DFT results

When Y$_3$MgCu$_2$ in P4/mmm, tetragonal is calculated with r2SCAN, the imaginary part of the interband dielectric function at 0.5 eV is 65, the imaginary part of the interband dielectric function at 0.75 eV is 42, the imaginary part of the interband dielectric function at 1 eV is 29, the imaginary part of the interband dielectric function at 1.25 eV is 20, the imaginary part of the interband dielectric function at 1.5 eV is 17 and the imaginary part of the interband dielectric function at 2 eV is 11.